Calculated properties

When WMo2Ni [I4/mmm] is calculated with r2SCAN, the formation energy is 0.3 eV per atom.
We ran r2SCAN+SOC on ordered Ta2.5Nb1.5Au [Amm2] (remark: doubtful: it includes the strain energy of another functional's geometry) and found that its formation energy is -0.1 eV per atom.
We ran PET-MAD-S 1.6 (machine-learned potential) on the beryllium zinc telluride BeZn4Te5 [I-4m2] and found that its formation energy is -0.6 eV per atom.
We ran vdW-DF3-opt1 on the Y-Pd-Ag compound YPd4Ag [F-43m] and found that its formation energy is -0.6 eV per atom.
When ordered CaZnS1.25Se0.75 [P3m1] is calculated with LDA (remark: doubtful: it includes the strain energy of another functional's geometry), the formation energy is -1.2 eV per atom.
When Ti2MoB6 [P6/mmm] is calculated with MACE-MPA-0 (machine-learned potential), the formation energy is -0.8 eV per atom.
We ran PBEsol on the Ba-Rh-Sn compound BaRh2Sn [R-3m] and found that its formation energy is -0.4 eV per atom.
When the Nb-Ag compound Nb5Ag [Cmmm] is calculated with MACE-MPA-0 (machine-learned potential), the formation energy is 0.1 eV per atom.
We ran optB88-vdW on the Ru-Ag-Ga-Al compound RuAgGaAl [F-43m] and found that its formation energy is -0.1 eV per atom.
We ran r2SCAN on the Rb-Na-Bi compound RbNa2Bi [Fm-3m] and found that its formation energy is -0.5 eV per atom.
When the yttrium chromium fluoride YCrF6 [R-3] is calculated with HSE06, the formation energy is -3.7 eV per atom.
When the Ba-Cu-Ga compound BaCuGa3 [I4mm] is calculated with r2SCAN, the formation energy is -0.4 eV per atom.
When the tin zirconium iodide SnZrI6 [R-3] is calculated with AM05, the formation energy is -0.8 eV per atom.
When the cesium aluminum selenide CsAlSe3 [Cc] is calculated with r2SCAN, the formation energy is -1.1 eV per atom.
We ran PBEsol on Nb3CoAl3Ga2 [P-62m] and found that its formation energy is -0.4 eV per atom.
When the tantalum copper germanide TaCuGe2 [P4/nmm] is calculated with r2SCAN+SOC, the formation energy is -0.2 eV per atom.
When CHf3N3Ta [P4/mmm] is calculated with LDA, the formation energy is -1.8 eV per atom.
We ran HSE06 on the Mo-V-Ru compound Mo4VRu [P4/mmm] (remark: doubtful: it includes the strain energy of another functional's geometry) and found that its formation energy is 0.0 eV per atom.
We ran PET-MAD-S 1.6 (machine-learned potential) on the barium magnesium arsenide BaMg2As2 [I4/mmm] and found that its formation energy is -1.1 eV per atom.
When HgPb3Se2Te2 [R-3m] is calculated with HSE06, the formation energy is -0.4 eV per atom.
We ran r2SCAN on ordered Sn0.2Si0.8C [I-4m2] and found that its formation energy is -0.1 eV per atom.
We ran r2SCAN on ScTiSnN [P-6m2] and found that its formation energy is -1.3 eV per atom.
We ran r2SCAN on the V-Ru-Pt compound VRuPt2 [P4/mmm] (remark: doubtful) and found that its formation energy is -0.4 eV per atom.
When the titanium aluminum phosphide Ti6Al2P [P-62m] is calculated with LDA (remark: doubtful: it includes the strain energy of another functional's geometry), the formation energy is -0.6 eV per atom.